Simulation summary

compound	symmetry	system	theory	remark	result
AgBGeO4	I-4	-	SCAN	doubtful: it includes the strain energy of another functional's geometry	formation energy -1.7 eV/atom
Zr2PtS6	C2/m	at 6 GPa	HSE06+D3(BJ)	-	theoretical band gap 1.1 eV